First-principles data

Crystal & Space group & Method & Remark & Result \\
\hline
LiBa$_4$CuO$_4$(CO$_3$)$_2$ & I$\bar{4}$2m & r2SCAN with spin–orbit coupling & The undoped crystal's own electrons and holes change the coefficient by 10 μV/K or more up to 10¹⁸ per cm³ at 900 K, and the second set's often at heavier doping and lower temperature too. Those values hang on the gap, and on giving electrons and holes the same relaxation time. r2SCAN usually makes a gap too narrow. HSE06 gives these bands a gap of 2.69 eV & σ/τ at zero doping and T = 900 K 0.0014 ×10¹⁸ per Ω m s \\
BeCdSi2As4 & I-4 & r2SCAN with spin–orbit coupling & - & undoped electrical conductivity over relaxation time along the a axis at 900 K 0.0024 ×10¹⁸ per Ω m s; c-axis electrical conductivity per relaxation time σ/τ of the undoped material at 900 K 0.0022 ×10¹⁸ per Ω m s \\